Simulation summary

According to DFT-PBEsol, ruthenium as a solute on the (111) face of Cu (copper) in No. 225 (substitutional Ru on a first-layer Cu site at the base of the {100}-microfaceted (A) step of unreconstructed (557), terrace width 12.4 Å, Ru spacing 7.6 Å along the step) (remark: converged only to about 0.04 eV) has a change in the work function from the clean surface's of 0.12 eV.